When Ca5N2S2 (space group C2/m) is calculated with DFT (r2SCAN), the vibrational frequency with the highest IR intensity is 381 cm-1, the highest infrared intensity among the vibrational modes is 1574 km/mol, the ΣI_IR is 6644 km/mol and the highest infrared-active longitudinal optical mode frequency is 498 cm-1.
We ran r2SCAN+U and HSE06 on orthorhombic Ba2Fe4Nd2O11 (space group Cmmm) and found that its vibrational frequency with the highest IR intensity is 305 cm-1, its highest infrared intensity among the vibrational modes is 2673 km/mol, its ΣI_IR is 18813 km/mol and its highest infrared-active longitudinal optical mode frequency is 736 cm-1.
We ran r2SCAN+rVV10 and r2SCAN on tetragonal AuGaSe2 (space group P4_2/m) and found that its vibrational frequency with the highest IR intensity is 215 cm-1, its highest infrared intensity among the vibrational modes is 247 km/mol, its ΣI_IR is 400 km/mol and its highest infrared-active longitudinal optical mode frequency is 263 cm-1.
We ran DFT (r2SCAN) on monoclinic strontium pyrotantalate (space group C2/m) and found that its vibrational frequency with the highest IR intensity is 726 cm-1, its highest infrared intensity among the vibrational modes is 2236 km/mol, its ΣI_IR is 9245 km/mol and its highest infrared-active longitudinal optical mode frequency is 918 cm-1.
When AgScSnS4 (space group Imma) is calculated with DFT (r2SCAN), the vibrational frequency with the highest IR intensity is 248 cm-1, the highest infrared intensity among the vibrational modes is 976 km/mol, the ΣI_IR is 3334 km/mol and the highest infrared-active longitudinal optical mode frequency is 363 cm-1.
When AlF3 (space group Pm-3m) is calculated with DFT (r2SCAN), the vibrational frequency with the highest IR intensity is 666 cm-1, the highest infrared intensity among the vibrational modes is 872 km/mol, the ΣI_IR is 1501 km/mol and the highest infrared-active longitudinal optical mode frequency is 814 cm-1.
We ran r2SCAN+rVV10 and r2SCAN on orthorhombic ClK3O (space group Pnma) and found that its vibrational frequency with the highest IR intensity is 250 cm-1, its highest infrared intensity among the vibrational modes is 271 km/mol, its ΣI_IR is 1208 km/mol and its highest infrared-active longitudinal optical mode frequency is 350 cm-1.
We ran DFT (r2SCAN) on rhombohedral Al10O16Zn (space group R3m) and found that its vibrational frequency with the highest IR intensity is 490 cm-1, its highest infrared intensity among the vibrational modes is 4689 km/mol, its ΣI_IR is 20429 km/mol and its highest infrared-active longitudinal optical mode frequency is 927 cm-1.
We ran r2SCAN and HSE06 on cubic Bi13O20 (space group I23) and found that its vibrational frequency with the highest IR intensity is 284 cm-1, its highest infrared intensity among the vibrational modes is 8213 km/mol, its ΣI_IR is 35026 km/mol and its highest infrared-active longitudinal optical mode frequency is 620 cm-1.
We ran DFT (r2SCAN) on Ag2CuAsO4 (space group P1) and found that its vibrational frequency with the highest IR intensity is 824 cm-1, its highest infrared intensity among the vibrational modes is 497 km/mol, its ΣI_IR is 3304 km/mol and its highest infrared-active longitudinal optical mode frequency is 855 cm-1.
When monoclinic Ba2F6OV (space group Cc) is calculated with r2SCAN+U and HSE06, the vibrational frequency with the highest IR intensity is 807 cm-1, the highest infrared intensity among the vibrational modes is 1371 km/mol, the ΣI_IR is 4080 km/mol and the highest infrared-active longitudinal optical mode frequency is 995 cm-1.
When MgMo3S4 (space group P-1) is calculated with DFT (r2SCAN), the vibrational frequency with the highest IR intensity is 429 cm-1, the highest infrared intensity among the vibrational modes is 442 km/mol, the ΣI_IR is 2323 km/mol and the highest infrared-active longitudinal optical mode frequency is 446 cm-1.
We ran DFT (r2SCAN) on monoclinic LiO8Ta3 (space group C2/c) and found that its vibrational frequency with the highest IR intensity is 594 cm-1, its highest infrared intensity among the vibrational modes is 3176 km/mol, its ΣI_IR is 17691 km/mol and its highest infrared-active longitudinal optical mode frequency is 907 cm-1.
We ran r2SCAN and HSE06 on CaCuO2 (space group Cmcm) and found that its vibrational frequency with the highest IR intensity is 520 cm-1, its highest infrared intensity among the vibrational modes is 745 km/mol, its ΣI_IR is 2262 km/mol and its highest infrared-active longitudinal optical mode frequency is 697 cm-1.
We ran DFT (r2SCAN) on orthorhombic Cu2S2Se2SiZn (space group Fmm2) and found that its vibrational frequency with the highest IR intensity is 454 cm-1, its highest infrared intensity among the vibrational modes is 545 km/mol, its ΣI_IR is 1946 km/mol and its highest infrared-active longitudinal optical mode frequency is 483 cm-1.
We ran DFT (r2SCAN) on monoclinic Ca2O9P2Ti (space group Cc) and found that its vibrational frequency with the highest IR intensity is 913 cm-1, its highest infrared intensity among the vibrational modes is 1319 km/mol, its ΣI_IR is 14238 km/mol and its highest infrared-active longitudinal optical mode frequency is 1195 cm-1.
When Ge(SO3)2 (space group P21/c) is calculated with DFT (r2SCAN), the vibrational frequency with the highest IR intensity is 832 cm-1, the highest infrared intensity among the vibrational modes is 1989 km/mol, the ΣI_IR is 7009 km/mol and the highest infrared-active longitudinal optical mode frequency is 1011 cm-1.
When rhombohedral BaCaTe2 (space group R-3m) is calculated with r2SCAN+rVV10 and r2SCAN, the vibrational frequency with the highest IR intensity is 146 cm-1, the highest infrared intensity among the vibrational modes is 481 km/mol, the ΣI_IR is 823 km/mol and the highest infrared-active longitudinal optical mode frequency is 207 cm-1.
When rhombohedral iron(III) bromide (space group R-3) is calculated with r2SCAN+U+rVV10 and HSE06, the vibrational frequency with the highest IR intensity is 183 cm-1, the highest infrared intensity among the vibrational modes is 550 km/mol, the ΣI_IR is 725 km/mol and the highest infrared-active longitudinal optical mode frequency is 269 cm-1.
When KSb4F13 (space group I-4) is calculated with DFT (r2SCAN), the vibrational frequency with the highest IR intensity is 458 cm-1, the highest infrared intensity among the vibrational modes is 1324 km/mol, the ΣI_IR is 5113 km/mol and the highest infrared-active longitudinal optical mode frequency is 583 cm-1.
When half-Heusler ZrCoSb (space group F-43m) is calculated with DFT (r2SCAN), the vibrational frequency with the highest IR intensity is 233 cm-1, the highest infrared intensity among the vibrational modes is 1547 km/mol, the ΣI_IR is 1642 km/mol and the highest infrared-active longitudinal optical mode frequency is 288 cm-1.
We ran DFT (r2SCAN) on monoclinic strontium hydroxide bromide (space group C2/m) and found that its vibrational frequency with the highest IR intensity is 584 cm-1, its highest infrared intensity among the vibrational modes is 299 km/mol, its ΣI_IR is 1091 km/mol and its highest infrared-active longitudinal optical mode frequency is 3793 cm-1.
When Ba2SrIn2As4 (space group C2/m) is calculated with r2SCAN+rVV10 and r2SCAN, the vibrational frequency with the highest IR intensity is 147 cm-1, the highest infrared intensity among the vibrational modes is 552 km/mol, the ΣI_IR is 2383 km/mol and the highest infrared-active longitudinal optical mode frequency is 231 cm-1.
We ran DFT (r2SCAN) on Ga3AlN4 (space group Pm) and found that its vibrational frequency with the highest IR intensity is 557 cm-1, its highest infrared intensity among the vibrational modes is 1911 km/mol, its ΣI_IR is 7476 km/mol and its highest infrared-active longitudinal optical mode frequency is 798 cm-1.
We ran DFT (r2SCAN) on Ba2MgC6O6N6 (space group R-3) and found that its vibrational frequency with the highest IR intensity is 1483 cm-1, its highest infrared intensity among the vibrational modes is 7259 km/mol, its ΣI_IR is 16359 km/mol and its highest infrared-active longitudinal optical mode frequency is 1589 cm-1.
When EuB2O4 (space group Pbcn) is calculated with r2SCAN and HSE06, the vibrational frequency with the highest IR intensity is 1394 cm-1, the highest infrared intensity among the vibrational modes is 2969 km/mol, the ΣI_IR is 6268 km/mol and the highest infrared-active longitudinal optical mode frequency is 1591 cm-1.
We ran DFT (r2SCAN) on rhombohedral Ag2O6TeZr (space group R-3) and found that its vibrational frequency with the highest IR intensity is 643 cm-1, its highest infrared intensity among the vibrational modes is 2858 km/mol, its ΣI_IR is 10729 km/mol and its highest infrared-active longitudinal optical mode frequency is 773 cm-1.
We ran r2SCAN+rVV10 and HSE06 on triclinic Cl6K2Pu (space group P-1) and found that its vibrational frequency with the highest IR intensity is 277 cm-1, its highest infrared intensity among the vibrational modes is 223 km/mol, its ΣI_IR is 1015 km/mol and its highest infrared-active longitudinal optical mode frequency is 307 cm-1.
When AgCu2PS4 (space group Pmn21) is calculated with DFT (r2SCAN), the vibrational frequency with the highest IR intensity is 480 cm-1, the highest infrared intensity among the vibrational modes is 509 km/mol, the ΣI_IR is 1763 km/mol and the highest infrared-active longitudinal optical mode frequency is 514 cm-1.
We ran DFT (r2SCAN) on trigonal C2Cs2Pt (space group P-3m1) and found that its vibrational frequency with the highest IR intensity is 547 cm-1, its highest infrared intensity among the vibrational modes is 143 km/mol, its ΣI_IR is 394 km/mol and its highest infrared-active longitudinal optical mode frequency is 551 cm-1.
We ran DFT (r2SCAN) on SnP3O9 (space group P312) and found that its vibrational frequency with the highest IR intensity is 1011 cm-1, its highest infrared intensity among the vibrational modes is 2871 km/mol, its ΣI_IR is 10442 km/mol and its highest infrared-active longitudinal optical mode frequency is 1352 cm-1.
When tetragonal HgMg2S4Zn (space group I-42m) is calculated with DFT (r2SCAN), the vibrational frequency with the highest IR intensity is 349 cm-1, the highest infrared intensity among the vibrational modes is 788 km/mol, the ΣI_IR is 2791 km/mol and the highest infrared-active longitudinal optical mode frequency is 398 cm-1.